Computed values

Ta₄MoSSe₉ in No. 160, neutral S_Se (site 1 of 9), 45 atoms per supercell, pure elements as reference | rVV10 | defect formation enthalpy ΔHf -0.6 eV
alpha-titanium trichloride, nanosheet, 2-layer | r2SCAN+rVV10 | net magnetic moment μ 0.2 μ_B/atom